Relaxed structures from a DFT study of the reaction O-H* + SnCl4 → O-SnCl3* + HCl (first ligand exchange) on amorphous InGaZnO4 with 6.9 OH per nm²

They can include metastable forms, forms that only their symmetry keeps from distorting, and reference structures, such as a clean host or a free molecule. Many lattices were held, and may come from another functional. Learned potentials proposed many of the starting structures, and made any amorphous part.

A slab (3 Cl, 12 Ga, 13 H, 12 In, 55 O, 1 Sn and 12 Zn atoms), relaxed in r2SCAN+rVV10 with the first 49 atoms held:
108
Lattice="10.829 0 0 0.3179 10.7511 0 0 0 27.5" pbc="T T F"
H 6.159 1.301 6.038
H 9.985 6.903 6
O 6.706 1.677 6.732
H 1.831 8.44 6.737
O 10.09 6.826 6.95
O 8.868 9.608 7.05
H 6.772 5.285 7.134
O 2.513 8.651 7.381
H 3.297 10.146 7.561
Zn 3.717 7.121 7.902
Zn 6.086 3.032 8.03
O 6.423 4.947 7.963
O 2.601 5.678 8.016
In 7.698 0.346 8.124
Zn 0.766 6.134 8.088
Ga 9.493 8.29 8.071
O 3.888 10.652 8.162
O 5.386 7.717 8.442
O 4.489 2.702 9.114
O 0.259 7.92 9.051
O 1.716 3.176 9.243
Zn 1.709 9.127 9.236
Ga 4.83 9.322 9.173
O 7.258 2.042 9.269
In 2.622 1.39 9.402
H 9.552 5.044 9.396
O 10.501 5.272 9.447
O 6.345 10.305 9.376
O 8.415 7.617 9.45
In 3.377 4.463 9.578
In 6.727 6.307 9.645
O 9.246 10.389 9.787
O 0.994 0.127 9.881
O 3.435 8.629 10.243
In 5.629 1.426 10.6
O 8.09 4.944 10.619
O 4.987 5.459 10.582
Ga 10.218 0.599 10.681
O 9.913 2.411 10.734
Zn 8.079 2.971 10.749
In 10.23 7.105 10.838
In 7.68 9.351 10.783
In 0.573 3.853 10.89
O 3.678 0.929 11.12
O 2.184 5.177 11.183
Zn 4.381 7.154 11.381
O 6.287 7.765 11.385
O 6.467 2.804 11.964
Zn 2.419 8.977 11.968
O 0.556 8.526 11.86
O 6.563 0.073 11.986
O 10.438 5.544 12.214
O 1.525 2.371 12.291
Zn 5.691 4.58 12.28
Ga 8.703 4.998 12.431
O 8.756 8.3 12.443
O 9.997 0.356 12.546
Ga 2.909 1.224 12.832
O 3.272 7.356 12.888
Ga 7.097 7.549 13.088
Ga 10.254 9.331 13.083
O 8.937 3.328 13.18
O 7.195 5.716 13.227
In 2.24 5.456 13.277
O 2.954 10.181 13.324
In 6.459 1.239 13.638
O 4.229 4.68 13.594
In 10.755 2.182 13.651
O 4.364 1.711 13.919
O 5.963 8.476 14.164
Zn 4.073 8.58 14.19
O 0.972 4.068 14.616
Ga 4.709 3.346 14.73
O 1.215 6.676 14.739
O 10.71 9.554 14.847
O 1.451 1.309 14.9
O 6.536 2.995 14.95
Ga 8.311 3.444 14.951
Zn 1.786 10.176 14.98
O 7.541 10.749 15.127
H 1.775 7.32 15.227
O 9.446 2.062 15.428
O 9.117 4.972 15.545
Zn 9.031 0.219 15.705
O 8.293 8.015 15.687
O 2.843 8.701 15.7
Ga 6.832 9.14 15.688
Ga 0.214 5.433 15.782
In 1.705 2.757 16.335
O 3.765 3.453 16.327
Zn 10.242 8.512 16.504
H 3.336 8.861 16.521
Ga 8.453 6.4 16.565
H 3.76 4.333 16.728
H 10.148 2.1 16.912
O 10.257 6.694 17.009
O 5.569 9.11 16.982
O 1.328 4.688 17.176
O 10 10.238 17.371
O 6.957 6.08 17.515
O 10.871 2.1 17.602
H 5.723 8.345 17.553
Cl 2.671 0.901 17.993
H 0.939 4.796 18.052
H 7.055 5.41 18.198
Sn 0.311 0.245 18.472
Cl 1.462 8.768 18.763
Cl 10.593 0.855 20.628

A slab (3 Cl, 12 Ga, 13 H, 12 In, 55 O, 1 Sn and 12 Zn atoms), relaxed in r2SCAN+rVV10 with the first 49 atoms held:
108
Lattice="10.829 0 0 0.3179 10.7511 0 0 0 27.5" pbc="T T F"
H 6.159 1.301 6.038
H 9.985 6.903 6
O 6.706 1.677 6.732
H 1.832 8.44 6.737
O 10.09 6.826 6.95
O 8.868 9.608 7.05
H 6.772 5.285 7.134
O 2.513 8.651 7.381
H 3.297 10.146 7.561
Zn 3.717 7.121 7.902
Zn 6.086 3.032 8.03
O 6.423 4.947 7.963
O 2.601 5.678 8.016
In 7.698 0.346 8.124
Zn 0.766 6.134 8.088
Ga 9.493 8.29 8.071
O 3.888 10.652 8.162
O 5.386 7.717 8.442
O 4.489 2.702 9.114
O 0.259 7.92 9.051
O 1.716 3.176 9.243
Zn 1.709 9.127 9.236
Ga 4.83 9.322 9.173
O 7.258 2.042 9.269
In 2.622 1.39 9.402
H 9.552 5.044 9.396
O 10.501 5.272 9.447
O 8.415 7.617 9.45
O 6.345 10.305 9.376
In 3.377 4.463 9.578
In 6.727 6.307 9.645
O 9.246 10.39 9.787
O 0.994 0.127 9.881
O 3.435 8.628 10.243
In 5.629 1.426 10.6
O 8.09 4.944 10.619
O 4.987 5.459 10.582
Ga 10.218 0.599 10.681
O 9.913 2.411 10.734
Zn 8.079 2.971 10.749
In 10.23 7.105 10.838
In 7.68 9.351 10.783
In 0.573 3.853 10.89
O 3.678 0.929 11.12
O 2.184 5.177 11.183
Zn 4.381 7.154 11.381
O 6.286 7.765 11.385
O 6.467 2.804 11.964
Zn 2.419 8.978 11.968
O 0.55 8.529 11.866
O 6.551 0.065 11.988
O 10.434 5.537 12.207
O 1.527 2.362 12.291
Zn 5.688 4.581 12.28
Ga 8.704 4.985 12.439
O 9.998 0.356 12.55
O 8.748 8.298 12.46
Ga 2.919 1.225 12.834
O 3.286 7.365 12.892
Ga 7.086 7.536 13.077
Ga 10.248 9.333 13.095
O 8.928 3.309 13.185
O 7.189 5.707 13.216
In 2.252 5.461 13.276
O 2.96 10.182 13.328
In 6.492 1.266 13.621
O 4.233 4.676 13.596
In 10.76 2.19 13.655
O 4.381 1.713 13.913
O 5.981 8.421 14.214
Zn 4.086 8.6 14.198
O 0.984 4.072 14.601
Ga 4.727 3.346 14.733
O 1.197 6.686 14.703
O 1.447 1.304 14.914
O 6.552 3 14.947
O 10.692 9.548 14.864
Ga 8.323 3.467 14.971
Zn 1.772 10.17 14.976
O 7.288 0.02 15.088
H 1.754 7.339 15.189
O 9.476 2.105 15.467
O 9.127 5.037 15.451
Zn 9.079 0.25 15.72
O 2.804 8.671 15.673
Ga 6.829 9.207 15.684
Ga 0.211 5.453 15.756
O 8.257 8.087 15.915
In 1.709 2.78 16.321
O 3.78 3.418 16.327
H 3.274 8.805 16.511
Ga 8.447 6.374 16.59
Zn 10.223 8.525 16.568
H 3.856 4.253 16.808
O 5.437 9.287 16.845
H 10.179 2.126 16.975
O 10.257 6.687 17.01
O 1.324 4.705 17.154
O 7.041 5.643 17.432
H 5.419 10.072 17.401
O 10.03 10.273 17.4
O 0.094 2.113 17.639
H 6.53 6.298 17.92
Cl 2.719 0.921 18.011
H 0.921 4.81 18.024
Sn 0.359 0.252 18.491
Cl 1.51 8.767 18.725
Cl 10.687 0.819 20.668

A slab (3 Cl, 12 Ga, 13 H, 12 In, 55 O, 1 Sn and 12 Zn atoms), relaxed in r2SCAN+rVV10 with the first 49 atoms held:
108
Lattice="10.829 0 0 0.3179 10.7511 0 0 0 27.5" pbc="T T F"
H 6.159 1.301 6.038
H 9.985 6.903 6
O 6.706 1.677 6.732
H 1.832 8.44 6.737
O 10.09 6.826 6.95
O 8.868 9.608 7.05
H 6.772 5.285 7.134
O 2.513 8.651 7.381
H 3.297 10.146 7.561
Zn 3.717 7.121 7.902
Zn 6.086 3.032 8.03
O 6.423 4.947 7.963
O 2.601 5.678 8.016
In 7.698 0.346 8.124
Zn 0.766 6.134 8.088
Ga 9.493 8.29 8.071
O 3.888 10.652 8.162
O 5.386 7.717 8.442
O 4.489 2.702 9.114
O 0.259 7.92 9.051
O 1.716 3.176 9.243
Zn 1.709 9.127 9.236
Ga 4.83 9.322 9.173
O 7.258 2.042 9.269
In 2.622 1.39 9.402
H 9.552 5.044 9.396
O 10.501 5.272 9.447
O 8.415 7.617 9.45
O 6.345 10.305 9.376
In 3.377 4.463 9.578
In 6.727 6.307 9.645
O 9.246 10.39 9.787
O 0.994 0.127 9.881
O 3.435 8.628 10.243
In 5.629 1.426 10.6
O 8.09 4.944 10.619
O 4.987 5.459 10.582
Ga 10.218 0.599 10.681
O 9.913 2.411 10.734
Zn 8.079 2.971 10.749
In 10.23 7.105 10.838
In 7.68 9.351 10.783
In 0.573 3.853 10.89
O 3.678 0.929 11.12
O 2.184 5.177 11.183
Zn 4.381 7.154 11.381
O 6.286 7.765 11.385
O 6.467 2.804 11.964
Zn 2.419 8.978 11.968
O 0.561 8.508 11.885
O 6.567 0.068 11.98
O 1.551 2.336 12.117
Zn 5.411 4.365 12.178
O 10.4 5.526 12.193
Ga 8.681 4.964 12.446
O 8.775 8.365 12.437
O 9.992 0.338 12.535
Ga 2.897 1.2 12.913
O 3.301 7.32 12.902
Ga 7.108 7.704 13.067
Ga 10.307 9.339 13.138
O 8.912 3.289 13.2
In 2.261 5.445 13.268
O 3.031 10.115 13.333
In 10.788 2.15 13.477
O 7.392 5.893 13.458
O 4.231 4.618 13.641
In 6.465 1.188 13.655
O 4.437 1.754 13.907
O 5.959 8.529 14.213
Zn 4.038 8.615 14.205
O 0.915 4.02 14.438
O 1.642 1.33 14.54
O 1.086 6.605 14.622
Ga 4.802 3.356 14.861
O 10.727 9.53 14.926
O 6.637 2.881 15.003
Ga 8.44 3.231 15.023
O 7.767 10.717 15.047
H 1.586 7.287 15.119
Zn 1.815 10.289 15.289
Ga 7.61 6.072 15.41
O 9.76 2.035 15.457
O 8.221 7.789 15.521
O 9.027 4.9 15.576
Ga 10.934 5.276 15.642
O 2.792 8.635 15.721
Ga 6.962 9.195 15.667
Zn 9.241 0.265 15.854
O 6.051 5.447 16.086
In 1.571 2.637 16.16
O 3.672 3.249 16.336
Zn 10.002 8.287 16.355
H 5.549 6.133 16.547
H 3.227 8.606 16.584
H 3.728 4.032 16.918
O 1.232 0.726 17.02
O 10.644 6.643 16.98
O 5.741 9.048 16.986
O 0.907 4.352 17.133
O 9.298 9.817 17.349
H 6.029 9.406 17.831
H 1.441 0.478 17.927
Cl 3.468 5.936 18.113
H 9.773 9.989 18.169
Sn 1.088 6.006 18.377
Cl 1.191 8.291 19.163
Cl 0.369 4.966 20.313
